Computed values

Pd2PtIn3 in P-3m1; DFT (r2SCAN); V/N: 17.6 A^3/atom
trigonal LaGeTaO₆ in P3̄1c, No. 163; DFT (r2SCAN); V/N: 13.2 A^3/atom